Simulation summary

DFT (PBEsol) predicts that ordered Si1.5Ge0.5N2O (space group P1) has a conduction-band effective mass of 0.50 m_e. DFT (PBEsol) gives Zn6Se2STe3 (space group P31m) a conduction-band effective mass of 0.10 m_e.